orthorhombic Nb5B2As (space group Fmmm), neutral nitrogen in an interstitial position (N_i), 32-atom host supercell, chemical potentials taken from the elemental phases by r2SCAN+SOC => ΔEf -0.31 eV
hexagonal Ca-Mg-Au compound Ca3Mg2Au3 (space group P6_3/mcm), neutral vacant gold site (Va_Au), 32-atom host supercell, chemical potentials taken from the elemental phases by r2SCAN+SOC (remark: doubtful: it includes the strain energy of another functional's geometry) => ΔEf 1.76 eV